Within ωB97X-D3(BJ), the gas-phase ligand exchange Cu(acac)2 + Si2H6 → CuH(acac) + CH3C(O)CHC(CH3)OSiH2SiH3 (acac: acetylacetonate) is found to have an activation entropy at 298 K and 1 bar relative to the separated reactants on the doublet surface of -170.9 J/(mol K) and a zero-point energy of the doublet transition state relative to the separated reactants of 5.5 kJ mol⁻¹.
the gas-phase protolysis Mo(OH)3F3 + H2O → Mo(OH)4F2 + HF was studied in ωB97X-D3(BJ), where its ΔS‡ (298 K, 1 bar, singlet path, vs. separated reactants) equals -162.7 J/(mol K) and its ZPE contribution to ΔH‡ relative to the separated reactants on the singlet surface equals 10.2 kJ mol⁻¹.
the homogeneous gas reaction in which InH2Cl and SiH4 swap ligands to yield InH3 and SiH3Cl was studied in ωB97X-D3(BJ), where its ΔS‡ (298 K, 1 bar, singlet path, vs. separated reactants) equals -132.2 J/(mol K) and its ZPE contribution to ΔH‡ relative to the separated reactants on the singlet surface equals 6.2 kJ mol⁻¹.
Within ωB97X-D3(BJ), the gas-phase protolysis Ru(CH2CHCH2)2(cod) + N2H4 → Ru(CH2CHCH2)(NH2NH)(cod) + CH3CHCH2 (cod: 1,5-cyclooctadiene) is found to have a ΔS‡ (298 K, 1 bar, singlet path, vs. separated reactants) of -168.8 J/(mol K) and a ZPE contribution to ΔH‡ relative to the separated reactants on the singlet surface of -7.4 kJ mol⁻¹.